| formula | symmetry | functional | net moment per magnetic atom with spins free to turn [μB] |
|---|---|---|---|
| VGaIn2O6 | P-6m2 | DFT-r2SCAN | 2.00 |